With Boltzmann equation in r2SCAN+U, we obtain for Na2PbNiO4 (space group P2/m) a wave-like tunneling fraction of the lattice thermal conductivity at 300 K from the Boltzmann transport equation with r2SCAN+U of 4.68 % and an average frequency-normalised phonon broadening at 300 K at the r2SCAN+U level of 2.6 %.
With Boltzmann equation in r2SCAN+U, we obtain for Cu2Ta4O11 (space group P21/c) a wave-like tunneling fraction of the lattice thermal conductivity at 300 K from the Boltzmann transport equation with r2SCAN+U of 45.59 %, an average frequency-normalised phonon broadening at 300 K at the r2SCAN+U level of 4.2 % and an average lattice thermal conductivity at 300 K (r2SCAN+U) of 1.64 W/mK.
Calculations on iron(II) dithionate (space group P-1) with Boltzmann equation in r2SCAN+U yield a wave-like tunneling fraction of the lattice thermal conductivity at 300 K from the Boltzmann transport equation with r2SCAN+U of 15.05 % and an average frequency-normalised phonon broadening at 300 K at the r2SCAN+U level of 3.8 %.
With Boltzmann equation in r2SCAN+U, we obtain for rhodonite (manganese metasilicate) (space group P-1) a wave-like tunneling fraction of the lattice thermal conductivity at 300 K from the Boltzmann transport equation with r2SCAN+U of 36.00 % and an average frequency-normalised phonon broadening at 300 K from r2SCAN+U Boltzmann transport calculations of 2.90 %.
With Boltzmann equation in r2SCAN+U, we obtain for LiCuO2 (space group P21/c) a wave-like tunneling fraction of the lattice thermal conductivity at 300 K from the Boltzmann transport equation with r2SCAN+U of 10.63 %, a lattice thermal conductivity anisotropy κ_max/κ_min at 300 K (r2SCAN+U) of 1.8, a lattice thermal conductivity κ_l along the lowest-conductivity direction, calculated with r²SCAN+U at 300 K of 3.32 W/mK, an average frequency-normalised phonon broadening at 300 K at the r2SCAN+U level of 3.9 % and a Tr(κ_ph)/3 at 300 K from the phonon Boltzmann equation at the r2SCAN+U level of 4.37 W/mK.
With Boltzmann equation in r2SCAN+U, we obtain for Y6Cu11O24 (space group P-1) a wave-like tunneling fraction of the lattice thermal conductivity at 300 K from the Boltzmann transport equation with r2SCAN+U of 4.31 % and an average frequency-normalised phonon broadening at 300 K from r2SCAN+U Boltzmann transport calculations of 0.94 %.
Calculations on TaVO4 (space group I41md) with Boltzmann equation in r2SCAN+U yield a wave-like tunneling fraction of the lattice thermal conductivity at 300 K from the Boltzmann transport equation with r2SCAN+U of 4.52 % and an average frequency-normalised phonon broadening at 300 K at the r2SCAN+U level of 1.7 %.
Calculations on NbV3O4(PO4)4 (space group Pm) with Boltzmann equation in r2SCAN+U yield a wave-like tunneling fraction of the lattice thermal conductivity at 300 K from the Boltzmann transport equation with r2SCAN+U of 12.16 %, a lattice thermal conductivity anisotropy κ_max/κ_min at 300 K (r2SCAN+U) of 2.5, a lattice thermal conductivity κ_l along the lowest-conductivity direction, calculated with r²SCAN+U at 300 K of 2.81 W/mK, an average frequency-normalised phonon broadening at 300 K at the r2SCAN+U level of 1.9 % and a Tr(κ_ph)/3 at 300 K from the phonon Boltzmann equation at the r2SCAN+U level of 4.27 W/mK.
With Boltzmann equation in r2SCAN+U, we obtain for PtVO4 (space group C2/m) a wave-like tunneling fraction of the lattice thermal conductivity at 300 K from the Boltzmann transport equation with r2SCAN+U of 0.79 %, a ratio of κ_ph along the most conductive direction to that along the least conductive (300 K, Boltzmann equation, r²SCAN+U) of 2.58, a lattice thermal conductivity along the least conductive direction at 300 K (BTE, r2SCAN+U) of 10.16 W/mK, an average frequency-normalised phonon broadening at 300 K from r2SCAN+U Boltzmann transport calculations of 0.77 % and an average lattice thermal conductivity at 300 K (r2SCAN+U) of 16.7 W/mK.
With Boltzmann equation in r2SCAN+U, we obtain for MgNiO2 (space group I41/amd) a wave-like tunneling fraction of the lattice thermal conductivity at 300 K from the Boltzmann transport equation with r2SCAN+U of 1.29 % and an average frequency-normalised phonon broadening at 300 K from r2SCAN+U Boltzmann transport calculations of 1.02 %.
Calculations on WBO3 (space group P63/m) with Boltzmann equation in r2SCAN+U yield a wave-like tunneling fraction of the lattice thermal conductivity at 300 K from the Boltzmann transport equation with r2SCAN+U of 1.00 % and an average frequency-normalised phonon broadening at 300 K from r2SCAN+U Boltzmann transport calculations of 1.00 %.